DFT results

| Formula | System | Functional | Remark | Energy of the switched state relative to the initial state, with the dopant sites unchanged [meV per formula unit] | ½ΔP on switching, c-axis component [μC/cm2] |
|---|---|---|---|---|---|
| polar orthorhombic (Pca21) Hf0.5Zr0.5O2 with uncompensated vacancies on 1.56% of the O sites | (001) film at +2% biaxial strain, one quasi-random Hf16Zr16O63 cell, uniform polarization reversal through the tetragonal structure | r²SCAN+rVV10 | not checked against measurements; the tetragonal structure is no minimum here, so the path may pass by others | -0.4 | 47.5 |
| Y- and V-codoped o-HfO2 (Pca2₁), Y at 6.25% and V at 6.25% of the cation sublattice | stress-free cell, one SQS of composition Hf28Y2V2O64, uniform +P to -P reversal, polar ↔ spacer layers | GGA-PBEsol | not checked against measurements | 0.8 | 47.5 |
| Hf0.5Zr0.5O2:Tm (Pca2₁, 6.25% cation-site substitution, 1.56% of O sites vacant for charge balance) | stress-free cell, one SQS of composition Hf15Zr15Tm2O63, uniform +P to -P reversal, polar ↔ spacer layers | r²SCAN | not checked against measurements | 14.5 | 47.1 |